First-principles data

Q: What does rev-vdW-DF2 give for the band of the rock of CH3 bonded to Si (the highest in wavenumber of 3 such; 3 modes per cell) at the reacting site before the step O-SiMe3* + HfCl4 → O-HfCl3* + SiMe3Cl (earlier: SiMe3(NMe2) binds at O-H and loses NMe2 as HNMe2) on (101)-oriented alpha-cristobalite SiO2 with 4.9 Q3 Si-OH surface sites per nm² (cell area 1.6 nm²) (remark: not checked against measurements)?
A: The infrared intensity (per cell, field normal to the surface) is 24 km/mol.